Calculated properties

ωB97X-D3(BJ) predicts that the product complex of the gas-phase ligand exchange WF6 + Ga(CH3)3 → W(CH3)F5 + Ga(CH3)2F (singlet) has a W-F distance (bond that the reaction breaks) of 2.08 Å, a W-F Mayer bond order (bond that the reaction breaks) of 0.51, a Ga-C distance (bond that the reaction breaks) of 4.41 Å, a Ga-C Mayer bond order (bond that the reaction breaks) of 0.00, a W-C distance (bond that the reaction forms) of 2.12 Å and a W-C Mayer bond order (bond that the reaction forms) of 1.08.